Computed values

r²SCAN+rVV10 run on short-circuited Mo(110)/Hf0.5Zr0.5O2(001)/Mo(110) capacitor with a polar Pca2_1 film, 8 cation planes thick, ordered alloy, bcc Mo strained to fit the film, abrupt single-domain model, polarization counted from cubic fluorite, polarized from bottom to top, with one O vacancy between cation planes 4 and 5 from the bottom, on a site that is fourfold in the bulk, one per 79 Å², neutral cell, planes counted from the interface that the polarization points away from (remark: not checked against measurements) finished: out-of-plane polar cation–anion displacement δ_z in cation plane 2 = 0.27 angstrom, out-of-plane polar cation–anion displacement δ_z in cation plane 3 = 0.28 angstrom, out-of-plane polar cation–anion displacement δ_z in cation plane 4 = 0.28 angstrom, out-of-plane polar cation–anion displacement δ_z in cation plane 5 = 0.29 angstrom, out-of-plane polar cation–anion displacement δ_z in cation plane 6 = 0.29 angstrom, out-of-plane polar cation–anion displacement δ_z in cation plane 7 = 0.29 angstrom
r²SCAN+rVV10 run on a shorted capacitor of polar (Pca21) Hf0.5Zr0.5O2 (001) between Ti-ended TiN(111) electrodes, 8 cation planes thick, ordered alloy, rock-salt TiN strained to fit the film, abrupt single-domain model, polarization counted from cubic fluorite, polarized from bottom to top, with one O vacancy between cation planes 4 and 5 from the bottom, on a site that is threefold in the bulk, one per 79 Å², neutral cell, planes counted from the interface that the polarization points away from (remark: not checked against measurements; the film became distorted at an interface) finished: out-of-plane polar cation–anion displacement δ_z in cation plane 2 = 0.25 angstrom, out-of-plane polar cation–anion displacement δ_z in cation plane 3 = 0.26 angstrom, out-of-plane polar cation–anion displacement δ_z in cation plane 4 = 0.26 angstrom, out-of-plane polar cation–anion displacement δ_z in cation plane 5 = 0.26 angstrom, out-of-plane polar cation–anion displacement δ_z in cation plane 6 = 0.26 angstrom, out-of-plane polar cation–anion displacement δ_z in cation plane 7 = 0.18 angstrom